Computed values

1. La4Mn5O22Si4 (C2/m, #12): r2SCAN+U electron band mass 12.00 m_0